r²SCAN+rVV10 run on K3Ta2S11 [C2/c], (001) surface, ending in KS (out of KS2) over S (out of KS2), K, 2 S, KS, Ta2S2, 2 S, 4 S, 2 S, Ta2S2, KS, 2 S, K, KS2, KS2 and K, from the bulk band edges finished: ionization potential = 5.0 eV
HSE06 hybrid DFT run on (10-11) As3 Ba5 surface [P6_3/mcm], terminated by Ba over As, from the bulk band edges finished: ionization potential = 2.8 eV
HSE06 hybrid DFT run on (011) Mg2 Mn1 O8 P2 surface [P2_1/c], terminated by O over Mg, O, P and O, from the bulk band edges finished: ionization potential = 7.3 eV
r²SCAN+rVV10 run on (101) Mg3 Se2 Te1 surface [Cc], terminated by Mg over MgTeSe2, from the bulk band edges finished: ionization potential = 6.2 eV